Simulation summary

PdSiS₃ (space group C2/m) was studied in HSE06 hybrid DFT, where its computed band-gap energy equals 2.33 eV.

Within HSE06 hybrid DFT, Hf₂Ra₃O₇ (space group I4/mmm) is found to have a computed band-gap energy of 5.15 eV.

Within r2SCAN+U, Bi2CoPtO8 (space group Cmmm) is found to have an average Bader volume of Bi of 13.1 Å^3, an average Bader volume of Co of 9.1 Å^3, an average Bader volume of Pt of 12.6 Å^3 and an average Bader volume of O of 12.3 Å^3.

MgTl₂Cs₂Br₆ (space group C2/m) was studied in r2SCAN+rVV10 shifted to the HSE06 gap, where its refractive index n (λ → ∞) equals 1.87, its clamped-ion dielectric permittivity ε(∞) equals 3.48, its RI at 589 nm equals 1.92, its Δn (long-wavelength limit) equals 0.047, its birefringence value (Δn) at λ = 589 nm equals 0.053 and its ν_d equals 22.